{"compound": "B2 CoFe(110) slab", "system": "d_slab = 8.0 Å", "method": "GGA-PBE", "work function [eV]": 4.88}
{"compound": "ScHfSi", "space_group": "P63/mmc", "system": "(10-10) surface, 16.1 Å film", "method": "GGA-PBE", "work function [eV]": 3.41}
{"compound": "orthorhombic MnFe2Ni3(110) slab", "space_group": "Pmmm", "system": "d_slab = 6.1 Å", "method": "GGA-PBEsol", "work function [eV]": 4.91}
{"compound": "Cu2Sb-type manganese aluminum germanide(001) slab", "space_group": "P4/nmm", "system": "d_slab = 11.7 Å", "method": "GGA-PBEsol", "work function [eV]": 4.61}